First-principles data

Bi₃ScSe₃Te₃ (R3m) by r²SCAN+D3(BJ) => CBM effective mass 0.27 mₑ
ordered Sc₀.₅In₀.₅N (Cm) by MS1 => CBM effective mass 0.25 mₑ
SrAu₂SiSSe₃ (P1) by AM05 => CBM effective mass 0.25 mₑ
SrCaMgAs₂ (Cmc2₁) by r2SCAN => CBM effective mass 0.34 mₑ
HgSbO₂I (P2₁/m) by AM05+U => CBM effective mass 1.17 mₑ
Ba₄P₂FBr (P2/m) by r2SCAN (remark: doubtful) => CBM effective mass 0.48 mₑ
SrAu₂O₂ (I4₁/amd) by r²SCAN+D3(BJ)-ATM => CBM effective mass 0.15 mₑ
HgZn₃STe₃ (Amm2) by r2SCAN => CBM effective mass 0.08 mₑ
defect chalcopyrite HgAl₂Te₄ by LDA => CBM effective mass 0.27 mₑ
Pb2SnS2Te (P3m1) by PBEsol (remark: doubtful: the gap is so narrow that the bands may be inverted) => CBM effective mass 0.12 mₑ
Na₄ZnP₂ (R3̄m) by PBEsol => CBM effective mass 0.20 mₑ
HfPb₂GeO₈ (Cmm2) by PBEsol (remark: doubtful: the gap is so narrow that the bands may be inverted) => CBM effective mass 0.18 mₑ
ordered GeS₀.₂Te₀.₈ (C2/m) by optPBE-vdW (remark: doubtful) => CBM effective mass 0.05 mₑ
MgInNO (Pmc2₁) by PBEsol => CBM effective mass 0.14 mₑ
InGa4N5 (I-4m2) by r2SCAN => CBM effective mass 0.14 mₑ
BiSbV₂O₈ (P2) by r2SCAN => CBM effective mass 1.27 mₑ
CaS₃ (Aea2) by HSE06 => CBM effective mass 0.74 mₑ
GeHfO4 (Cmmm) by PBEsol => CBM effective mass 0.33 mₑ
NiSiO3 (R3c) by r2SCAN (remark: doubtful) => CBM effective mass 5.02 mₑ
RbCu₃SSe (P3m1) by HSE03 => CBM effective mass 0.56 mₑ
Ba₃HfTi₂O₉ (P3̄m1) by mBEEF => CBM effective mass 0.73 mₑ
CdTa₂O₆ (C2/m) by r2SCAN (remark: doubtful) => CBM effective mass 1.51 mₑ
MgZnCuInS4 (I-4) by PBEsol => CBM effective mass 0.15 mₑ
Mg₃HgSe₂Te₂ (P3m1) by HSE06 => CBM effective mass 0.15 mₑ